First-principles data

At the PBEsol level, orthorhombic ZrTaGe2 (space group Pmm2, No. 25) shows a volume per atom of 17.7 Å³/atom.
At the CHGNet 0.3.0 (machine-learned potential) level, GeSi2O6 (space group C2) shows a volume per atom of 13.8 Å³/atom.